compound	system	functional	remark	energy relative to the wurtzite phase [meV per formula unit]
zb-AlN:Li,V with Li on 8.33% and V on 8.33% of cation sites	stress-free, one quasi-random Al40Li4V4N48 cell	HSE06 on r2SCAN+rVV10 geometries	not checked against measurements; a structure wasn't relaxed in its final electronic state; a structure has almost no gap, so the k-mesh may be too coarse; an electronic state is unsure	-6.7
zinc blende AlN with P on 4.17% of the anion sites	stress-free, Al48P2N46 cell	HSE06 on r2SCAN+rVV10 geometries	not checked against measurements	56.9
layered hexagonal (held flat) BeO	stress-free	DFT-PBEsol	not checked against measurements	297.5
Al0.67Sc0.33N in the flat-layer P6_3/mmc-type hexagonal structure (planarity imposed), with Zn on 4.17% and Si on 4.17% of cation sites	stress-free, one quasi-random Al28Sc16Si2Zn2N48 cell	HSE06 on r2SCAN+rVV10 geometries	not checked against measurements	83.4
rock salt AlN with In on 12.5% of the cation sites and Y on 12.5% of the cation sites	stress-free, one quasi-random Al36In6Y6N48 cell	DFT-PBEsol	the same calculation in r2SCAN+rVV10 missed its lab check	317.0
zb-ZnO:Na,Ga with Na on 16.7% and Ga on 16.7% of cation sites	stress-free, one quasi-random Zn32Na8Ga8O48 cell	DFT-r2SCAN	not checked against measurements	3.3
zb-Al0.75Sc0.25N:Zn,Si with Zn on 4.17% and Si on 4.17% of cation sites	stress-free, one quasi-random Al32Sc12Si2Zn2N48 cell	DFT-r2SCAN	not checked against measurements	102.6
layered hexagonal (held flat) GaN with Li on 4.17% of the cation sites and P on 4.17% of the cation sites	stress-free, one quasi-random Ga44Li2P2N48 cell	DFT-r2SCAN	not checked against measurements	461.3
zinc blende ZnO with Li on 16.7% of the cation sites and Ga on 16.7% of the cation sites	stress-free, one quasi-random Zn32Li8Ga8O48 cell	DFT (LDA)	not checked against measurements	-5.3
cubic rocksalt (B1) AlN with 16.7% yttrium substitution on the cation sublattice	stress-free, one quasi-random Al40Y8N48 cell	DFT (LDA)	the same calculation in r2SCAN+rVV10 missed its lab check	223.8
layered hexagonal (held flat) Al0.67Sc0.33N with Hf on 2.08% of the cation sites and C on 2.08% of the anion sites	stress-free, one quasi-random Al31Sc16HfCN47 cell	r2SCAN+rVV10	not checked against measurements	76.1
layered hexagonal phase of BeO with a zinc cation fraction of 4.17%, constrained to stay flat	stress-free, one quasi-random Be46Zn2O48 cell	DFT (LDA)	not checked against measurements	326.2
zb-AlN:Ca,Sn with Ca on 12.5% and Sn on 12.5% of cation sites	stress-free, one quasi-random Al36Ca6Sn6N48 cell	HSE06 on r2SCAN+rVV10 geometries	not checked against measurements	42.4
layered hexagonal (held flat) ZnO with Li on 4.17% of the cation sites and Y on 4.17% of the cation sites	stress-free, one quasi-random Zn44Li2Y2O48 cell	DFT-r2SCAN	not checked against measurements	96.7
Al0.75Sc0.25N with 4.17% of anion sites occupied by As, in the layered hexagonal form held flat	stress-free, one quasi-random Al36Sc12N46As2 cell	DFT-PBEsol	not checked against measurements	165.6
zinc blende Zn0.67Mg0.33O with Al on 8.33% of the cation sites and compensating vacancies on 4.17% of the cation sites	stress-free, one quasi-random Zn26Mg16Al4O48 cell	r2SCAN+rVV10	not checked against measurements	36.6